DFT results

* Sc2V3O6 in Pnma, No. 62: r²SCAN+U net magnetic moment μ 0.00 μB per atom